Simulation summary

Calculations on Al4 Ni1 Ru3 (#47) with DFT-r2SCAN yield a density of states within about 0.4 eV of the Fermi energy of 0.516 states/eV per atom.
Calculations on B2 Bi1 Hf3 (#194) with DFT (LDA) (remark: doubtful) yield a density of states within about 0.4 eV of the Fermi energy of 0.417 states/eV per atom.
Calculations on a Nb-on-Mo substitution (site 1 of 3) in C2 Mo3 N3 Ta2 (#156) (1 in 12) with HISS yield a density of states within about 0.4 eV of the Fermi energy of 0.118 states/eV per atom.
With HSE03, we obtain for Ba1 S8 Ti4 (#166) a density of states within about 0.4 eV of the Fermi energy of 0.435 states/eV per atom.
Calculations on Ga1 Ir1 O6 Sr2 (#12) with DFT-PBEsol yield a density of states within about 0.4 eV of the Fermi energy of 0.483 states/eV per atom, a near-E_F spin polarization of -22.23 % and a maximum atom-resolved spin moment of 0.834 μ_B.
Calculations on an O-on-N substitution (site 4 of 6) in Hf1 Mo1 N6 Zr4 (#156) (1 in 24) with DFT-HSE06 yield a density of states within about 0.4 eV of the Fermi energy of 0.323 states/eV per atom.
With DFT-PBEsol, we obtain for a neutral Th vacancy in β-thorium disilicide (24-atom cell) (remark: doubtful) a density of states within about 0.4 eV of the Fermi energy of 0.629 states/eV per atom.
With DFT-r2SCAN, we obtain for C1 Ge5 Si1 Sn1 (#8) a density of states within about 0.4 eV of the Fermi energy of 0.122 states/eV per atom and an enthalpy of mixing ΔH_mix from the Cmm2 end members Ge5Si2C and Ge5Sn2C of 16.28 meV atom⁻¹.
With LDA+U+SOC, we obtain for Hf3 Te2 (#139) a density of states within about 0.4 eV of the Fermi energy of 0.710 states/eV per atom.
With DFT-HSE06, we obtain for a vanadium-on-Ti substitution in delta′-dititanium nitride (#141) (25% V) a density of states within about 0.4 eV of the Fermi energy of 0.348 states/eV per atom.
With r²SCAN+SOC, we obtain for a Cd-on-Cu substitution in Au4 Cu1 Ga2 Sr1 (#166) (1 in 4) a density of states within about 0.4 eV of the Fermi energy of 0.330 states/eV per atom.
Calculations on an Al-on-Ni substitution (11-fold site) in Ni2 Sn1 (#194) (1 in 24) with DFT-PBEsol yield a density of states within about 0.4 eV of the Fermi energy of 0.559 states/eV per atom.
With DFT-HSE06, we obtain for a neutral Sn antisite on the Ge site (next to 1 Si and 3 Sn) in ordered Sn0.2Ge0.6Si0.2 (#1) (30-atom cell) a density of states within about 0.4 eV of the Fermi energy of 0.037 states/eV per atom.
Calculations on a Ge-on-Ni substitution (next to 4 Co, 4 Ni and 4 Pd) in Co2 Fe1 Ni4 Pd1 (#115) (1 in 16) with r²SCAN+rVV10 yield a density of states within about 0.4 eV of the Fermi energy of 0.769 states/eV per atom, a near-E_F spin polarization of -62.16 %, a cell spin magnetic moment of 37.76 μ_B and a maximum atom-resolved spin moment of 3.064 μ_B.
With DFT-HSE06, we obtain for ordered ScAs0.25Sb0.75 (#65) a density of states within about 0.4 eV of the Fermi energy of 0.122 states/eV per atom.
With rMS-RPBEl, we obtain for Al3 V1 Zr2 (#166) a density of states within about 0.4 eV of the Fermi energy of 0.854 states/eV per atom.
With optPBE-vdW, we obtain for Au substituting for Pt in Pt2Ag (I4/mmm) (1 in 18) a density of states within about 0.4 eV of the Fermi energy of 1.044 states/eV per atom.
Calculations on a Be-on-Cu substitution in Cu2 La2 O5 (#55) (1 in 8) with HISS yield a density of states within about 0.4 eV of the Fermi energy of 0.171 states/eV per atom.
With MS0, we obtain for Rb substituting for K (14-fold site) in K3Sb2 (C2/c) (1 in 18) a density of states within about 0.4 eV of the Fermi energy of 0.699 states/eV per atom.
Calculations on Fe6 Ga1 Ge1 (#187) with vdW-DF-cx yield a density of states within about 0.4 eV of the Fermi energy of 0.773 states/eV per atom, a near-E_F spin polarization of -21.52 % and a maximum atom-resolved spin moment of 2.199 μ_B.
With DFT-PBEsol, we obtain for P substituting for O in Ba2PtInO6 (Fm-3m) (1 in 24) a density of states within about 0.4 eV of the Fermi energy of 0.505 states/eV per atom.
With N12, we obtain for an Au-on-Ga substitution (5-fold site) in Cu4 Ga3 La2 Sn1 (#21) (1 in 9) a density of states within about 0.4 eV of the Fermi energy of 0.551 states/eV per atom.
Calculations on a C-on-Se substitution (site 1 of 2) in Cu1 Pd3 Se6 (#146) (1 in 24) with r²SCAN+rVV10 yield a density of states within about 0.4 eV of the Fermi energy of 0.459 states/eV per atom.
With r²SCAN+SOC, we obtain for Ag substituting for Os in Os2B3 (P63/mmc) (1 in 16) a density of states within about 0.4 eV of the Fermi energy of 0.182 states/eV per atom.